Calculated properties

With rev-vdW-DF2//r²SCAN+rVV10, we obtain for the etch step (*Si)2(*SiH)SiBr + Br2(g) → (*Si)2SiBr2 + *SiHBr (Br2 breaking the Si-Si dimer bond) on Si(100)-(2×1), with one H on each dimer atom (1.18 nm² cell) (remark: not checked against measurements) an adsorption energy E_ads before reaction (negative = exothermic) of -0.43 eV.
With GGA-PBEsol, we obtain for In-substituted wurtzite ZnO (cation-site fraction 8.33%) with compensating cation vacancies (cation-site fraction 4.17%) (zero external stress, single Zn₄₂In₄O₄₈ SQS cell, concerted ferroelectric switching via layered hexagonal geometry) (remark: not checked against measurements) a ferroelectric switching barrier of 80.6 meV per formula unit, an end-point energy difference of the switching path (final minus initial) at fixed dopant arrangement of -4.5 meV per formula unit and a spontaneous polarization Ps (half the switched charge along c) of 78.6 μC/cm2.